Simulation summary

[transition-state theory with Eckart tunneling on ωB97M-V//ωB97X-D3(BJ)] the gas-phase ligand exchange BBr3 + BCl3 → BBr2Cl + BBrCl2 (remark: not checked against measurements): log₁₀[k_∞(100 °C)/(cm³ molec⁻¹ s⁻¹)] = -23.2, log₁₀[k_∞(200 °C)/(cm³ molec⁻¹ s⁻¹)] = -21.4, log₁₀[k_∞(300 °C)/(cm³ molec⁻¹ s⁻¹)] = -20.2, log₁₀[k_∞(400 °C)/(cm³ molec⁻¹ s⁻¹)] = -19.3
[r²SCAN with HSE06 band edges] zinc-blende ZnS, carbon interstitial (Cᵢ) (remark: a lower state may be missing): no-phonon line energy for electron trapping by the defect in charge state +1 = 1.99 eV, relaxation energy for electron capture in charge state +1 = 0.60 eV, average phonon energy for electron capture in charge state +1 = 49 meV, lower limit of the Huang-Rhys parameter for electron capture at q = +1 = 12.2, classical barrier for electron capture by multiphonon emission at a center of charge +1 = 0.82 eV, luminescence band width at 300 K for capture of an electron by the defect with charge +1 = 0.47 eV
[BEEF-vdW on rev-vdW-DF2 geometries] Ta(110) (clean surface), ordered monolayer of the sulfonic acid C10H5F17O3S (R-SO3H → RSO3* + ½ H2, R = 1H,1H,2H,2H-perfluorodecyl), 2.61 molecules per nm², 1 per cell (remark: this kind of calculation missed its lab check; such changes were mostly too negative): work function shift ΔΦ on coating = -1.63 eV
[r²SCAN] ZrSiO₄ (zirconium silicate) (I4₁/amd, no. 141), bismuth-on-silicon substitution (BiSi): Bader charge on Bi for defect charge state q = +1 = 2.50 e, Bader charge on Bi for defect charge state q = 0 = 2.13 e, Bader charge on Bi for defect charge state q = -1 = 1.91 e
[r²SCAN-D4/SMD//B3LYP-D4] bond-cleaving attack of F⁻ in water on the Nb–N bond of NbO(OH)₂-NHNbO(OH)₂ (a model cluster for an oxidized Nb nitride surface), 3 further explicit waters, etchant at 1 mol/L, a path on which the metal first binds the new group (remark: this method missed its lab check; the metal has fewer neighbors than in many solids, so may react far more easily than its film; the metal may hold too few waters; ωB97M-V's barriers on metals are below measured ones; forms with a further bridge, which can be much lower, were left out): largest free energy barrier at 25 °C measured from the reactants or any preceding minimum = 26.5 kJ/mol, per-bond log10 TST rate (rate in s⁻¹) for 1 M etchant at T = 25 °C = 8.2
[r²SCAN+rVV10] otherwise H-passivated diamond(001)-2×1, reaction H(g) + NH2* → NH* + H2(g) (abstraction by a radical) at a surface C atom, a neighbouring C bears H, 1.01 nm² cell: Bader charge of reacting N (TS) = -0.91 e
[LAK on r²SCAN geometries] amorphous gallium zinc oxide with an atomic Ga:Zn ratio of 5:1, O atom (bonded to 3 Ga; 2.59 Å from the defect) at an O vacancy holding one H (charge -1; as H on metal; the missing O was bonded to 2 Ga and 1 Zn; nearest metals Ga at 1.4 Å, Ga at 1.8 Å, Zn at 2.8 Å, Ga at 3.2 Å and Ga at 3.3 Å) (remark: such values missed their lab check; a learned potential made the glass; metals trap two of the electrons; the sign means little, as η is near 1): ¹⁷O quadrupole coupling constant (C_Q) = 4.83 MHz
[r²SCAN] amorphous indium gallium oxide with an atomic In:Ga ratio of 1:5, H atom (neighbours Ga at 1.52 Å (which has 3 O); nearest O at 2.38 and 2.65 Å; H at 2.13 Å) at an O vacancy holding two H (charge 0; as two H on metals; the missing O was bonded to 3 Ga; nearest metals Ga at 1.9 Å, Ga at 1.9 Å, Ga at 2.1 Å, Ga at 3.1 Å and Ga at 3.6 Å) (remark: such values missed their lab check, which had only other elements; a learned potential made the glass): ²H quadrupole coupling constant C_Q = 0.088 MHz, EFG asymmetry parameter η = 0.10